1. LaSbN2 (space group P212121): r²SCAN+rVV10 heat of formation -0.72 eV/atom
2. CsYCdTe3 (space group Cmcm): r²SCAN+rVV10 heat of formation -1.31 eV/atom
3. Zr3Zn2 (space group P42/mnm): DFT (PBE) heat of formation -0.19 eV/atom
4. Ba2LaTaO6 (space group C2/m): r²SCANh heat of formation -3.39 eV/atom
5. ZnSb2O4 (zinc antimonite) (space group P42/mbc), no spin: r²SCAN+U heat of formation -1.56 eV/atom
6. Fe3MoO6 (space group R3): r²SCAN+U heat of formation -1.75 eV/atom
7. CaCoC (space group P42/mmc): r2SCAN meta-GGA heat of formation 0.08 eV/atom
8. TlYI4 (space group P-1): r2SCAN meta-GGA heat of formation -1.32 eV/atom
9. KMnO4 (space group Pnma), no spin: r²SCAN+U heat of formation -1.36 eV/atom [experiment: KMnO4 (Pnma): formation enthalpy -813.4 kJ/mol (298 K)]
10. Hf7Ti2Se (space group P-6m2): r2SCAN meta-GGA heat of formation -0.23 eV/atom
11. Th2IrCl2 (space group P-3m1): HSE06+D3 heat of formation -1.64 eV/atom
12. Cu2(CO3)Br2 (space group C2): r²SCAN+rVV10 heat of formation -0.83 eV/atom
13. Li7SbTe2 (space group I4/mmm): r²SCAN+rVV10 heat of formation -0.98 eV/atom
14. K2HfS3 (space group Cmc21): r2SCAN meta-GGA heat of formation -1.73 eV/atom
15. Li3AgI4 (space group P-43m): HSEsol heat of formation -1.10 eV/atom
16. C3H4O2Se (space group P21): r²SCAN+D4 heat of formation -0.37 eV/atom
17. LiAuF2 (space group R-3m): r2SCAN meta-GGA heat of formation -1.99 eV/atom
18. Y2HgF7 (space group C2/m): DFT (PBE) heat of formation -3.48 eV/atom
19. Lu2Mn2O5 (space group Cmcm): r²SCAN+U heat of formation -2.99 eV/atom
20. GdNi2Sn2 (space group P4/nmm): r2SCAN meta-GGA heat of formation -0.50 eV/atom
21. LuBr3 (lutetium tribromide) (space group R-3): DFT (PBE) heat of formation -1.85 eV/atom
22. BaMgBiBr (space group P-3m1): r²SCAN+rVV10 heat of formation -1.39 eV/atom
23. Sn3Ir2S3 (space group R-3): r²SCAN+rVV10 heat of formation -0.44 eV/atom
24. ThZrO4 (space group P21/c): r2SCAN meta-GGA heat of formation -3.92 eV/atom